With HSE06, we obtain for AgLa3O6 (space group P2/m, No. 10) a calculated smallest direct gap of 2.527 eV.

With rev-vdW-DF2, we obtain for W3NbS7Se (space group P3m1, No. 156) (ε_biax = +1.5% in the (0001) plane) a N(E) within ~0.4 eV of E_F of 0.214 states/eV per atom, an E_strained − E_unstrained of 6.275 meV per atom and an average in-plane stress (tensile positive) of 3.784 GPa.

Calculations on RaMgBiH (space group P3m1) with PBEsol yield a calculated smallest direct gap of 1.644 eV.

With HISS, we obtain for C2N2Se (space group Cmce) (at 2 GPa) a calculated smallest direct gap of 5.103 eV.

With PBEsol, we obtain for ZnSiPBi (space group Cc, No. 9) a hole eff. mass (directional harmonic avg.) of 0.117 m₀, a shear modulus (VRH average) of 35.02 GPa, a VRH-averaged elastic modulus E of 88.94 GPa, a Poisson's ratio (Hill) of 0.270 and a polycrystalline longitudinal sound velocity of 4.354 km s⁻¹.

Calculations on Ta2W3 (space group R-3m) (-4.5% uniaxial strain along [0001]) with r2SCAN yield a cell volume per atom of 16.4 Å³ per atom.

With PET-OMat-S (machine-learned potential), we obtain for Sn2TiLu3N2 (space group P3m1, No. 156) a cell volume per atom of 18.0 Å³ per atom.

With PET-OMAD-S (machine-learned potential), we obtain for AlPS2 (space group P2/c, No. 13) a lowest zone-center optical phonon frequency (negative if imaginary) of -234.6 cm^-1.

Calculations on BiSb3S2Se2Te2 (space group Pm, No. 6) (-1.2% axial strain in the [100] direction) with PET-MAD-S 1.6+D3(BJ) (machine-learned potential) yield a cell volume per atom of 29.0 Å³ per atom.

With rVV10, we obtain for C10Br8N2 (space group P21/c, No. 14) an average electron effective mass of 2.02 m₀.

With SOGGA, we obtain for Sn6AgBa (space group P4/mmm, No. 123) a formation energy from the elements of -0.26 eV per atom.

Calculations on C22H12S2 (space group P21, No. 4) (at a pressure of 2 GPa) with r2SCAN+D3(BJ) yield a hole eff. mass (directional harmonic avg.) of 1.921 m₀.